| compound | space group | system | method | median phonon mean free path for heat conduction [nm] | thermal-conductivity-weighted median phonon group velocity [km s⁻¹] | median lifetime of heat-carrying phonons [ps] |
|---|---|---|---|---|---|---|
| ZnS | P6_3mc | temperature: 600 K | r²SCAN | 120 | 2.5 | 35 |